DFT results

When trigonal Cs2SF6 (space group #164) is calculated with r²SCAN+rVV10, the total magnetic moment per atom is 0.00 μ_B/atom.
We ran r2SCAN meta-GGA on NaLaGeS4 (space group P21/m) and found that its total magnetic moment per atom is 0.00 μ_B/atom.
We ran r²SCAN+rVV10 on GaNbF6 (space group R-3) and found that its total magnetic moment per atom is 0.00 μ_B/atom.
We ran r2SCAN meta-GGA on Sm2TlGe2 (space group P4/mbm) (remark: 4f moments left out) and found that its total magnetic moment per atom is 0.00 μ_B/atom.
We ran HSE06+D3 on BrCl3 (space group P21) and found that its total magnetic moment per atom is 0.00 μ_B/atom.
We ran r²SCAN+rVV10 on Mg2GaN (space group P63/mmc) and found that its total magnetic moment per atom is 0.00 μ_B/atom.
We ran r2SCAN meta-GGA on tetragonal Cu3SnS4 (space group #121) and found that its total magnetic moment per atom is 0.00 μ_B/atom.
We ran r²SCAN+rVV10 on monoclinic RbSnCl3 (space group #14) and found that its total magnetic moment per atom is 0.00 μ_B/atom.
When La2IO6Cl (space group P21212) is calculated with r2SCAN meta-GGA, the total magnetic moment per atom is 0.00 μ_B/atom.
We ran r²SCAN+rVV10 on tetragonal HfTaSe (space group #129) and found that its total magnetic moment per atom is 0.00 μ_B/atom.
We ran r2SCAN meta-GGA on orthorhombic Ni2CdIn8 (space group #65) and found that its total magnetic moment per atom is 0.00 μ_B/atom.
We ran r2SCAN meta-GGA on TmB2C2 (space group P4/mbm) (remark: 4f moments left out) and found that its total magnetic moment per atom is 0.00 μ_B/atom.
When monoclinic K2Bi2Ta2WO12 (space group #7) is calculated with r2SCAN meta-GGA, the total magnetic moment per atom is 0.00 μ_B/atom.
We ran r2SCAN meta-GGA on monoclinic NaAlSeS (space group #9) and found that its total magnetic moment per atom is 0.00 μ_B/atom.
We ran r2SCAN meta-GGA on trigonal LiMg2AlS4 (space group #156) and found that its total magnetic moment per atom is 0.00 μ_B/atom.
When cubic NbIrSn (space group #216) is calculated with DFT-LDA, the total magnetic moment per atom is 0.00 μ_B/atom.
We ran r²SCAN+rVV10 on orthorhombic ThIr2PtB2 (space group #65) and found that its total magnetic moment per atom is 0.00 μ_B/atom.
We ran GGA-PBE on tetragonal HgF2 (space group #136) and found that its total magnetic moment per atom is 0.00 μ_B/atom.
When rhombohedral CuNbCl6 (space group #146) is calculated with r²SCAN+D4, the total magnetic moment per atom is 0.00 μ_B/atom.
When AuOCl (space group P21/c) is calculated with r²SCAN+rVV10, the total magnetic moment per atom is 0.00 μ_B/atom.
We ran r²SCAN+rVV10 on trigonal BeSn(BO3)F (space group #143) and found that its total magnetic moment per atom is 0.00 μ_B/atom.
When HgO (space group P63mc) is calculated with optB86b-vdW, the total magnetic moment per atom is 0.00 μ_B/atom.
We ran GGA-PBEsol on Ca3Rh2Ge3 (space group Cmcm) and found that its total magnetic moment per atom is 0.00 μ_B/atom.
When trigonal P2O3S2 (space group #150) is calculated with r²SCAN+rVV10, the total magnetic moment per atom is 0.00 μ_B/atom.